| Formula | Symmetry | Functional | Mean W-site bond distance (CN = 6) [Å] |
|---|---|---|---|
| Nb2TiWO8 | #8 | PBEsol | 2.017 |
| HfWTe4 | #10 | rev-vdW-DF2 | 2.778 |